{"formula": "Ni5As2", "sg": "P63cm", "xc": "DFT-r2SCAN", "states at the Fermi level [per eV per atom]": 0.46}
{"formula": "V7Ga3H2", "sg": "Cmmm", "xc": "DFT-r2SCAN", "states at the Fermi level [per eV per atom]": 0.48}